BaNi2AsSb (#107) by MACE-MPA-0 (machine-learned potential) → softest optical mode frequency at q = 0 (negative if unstable) -50.59 cm-1
ordered TiSi0.5Ge0.5 (#51) by WC → density of states within about 0.2 eV of the Fermi energy 0.531 states/eV per atom
TlO4Cl (F-43m), +2.25% biaxial strain in the (110) plane by GW (G₀W₀@PBE) → theoretical electronic band gap 7.0 eV
Nb2IrNiSi2 (#166) by MACE-MPA-0 (machine-learned potential) → formation energy -0.2 eV per atom
Ni3Sb (#221) by DFT (PBE) → density of states within about 0.2 eV of the Fermi energy 0.923 states/eV per atom, mean Fermi velocity ⟨vF⟩ 2.547 10⁵ m/s, energy per atom referenced to the Pmmn structure 13.39 meV atom⁻¹
ordered Rb0.5K0.5Cu (#225), pressure: 2 GPa by DFT (PBEsol) → volume 27 A^3/atom
vanadium(III) nitride (VN) (#186), +1.5% (0001) biaxial strain by optB88-vdW → theoretical electronic band gap 0.0 eV; vs measured: unstrained VN (NaCl type, Fm-3m): band gap = 0 eV (a metal, no gap)
Lu4IrAuAg2 (#166), uniaxially strained by -3.6% along [0001], zero transverse strain by MACE-MPA-0 (machine-learned potential) → strain energy 13.96 meV atom⁻¹, uniaxial stress σ (positive in tension) -6.126 GPa